Calculated properties

We ran DFT-r2SCAN on ScWN3 (R3c) and found that its atomic volume is 12 Å3/atom.
When C12H11BNF3 (P1) is calculated with r2SCAN+rVV10, the atomic volume is 10 Å3/atom.
When NbTc4Si3 (I4/mcm) is calculated with DFT-r2SCAN, the atomic volume is 14 Å3/atom.
When Mg5SeS4 (I4/mmm) is calculated with DFT-r2SCAN, the atomic volume is 18 Å3/atom.